Simulation summary

| Crystal | Symmetry | Functional | Mean distance d_avg of the 3 nearest atoms from the Hf site [Å] |
|---|---|---|---|
| Hf4CO | #10 | DFT-PBEsol | 2.272 |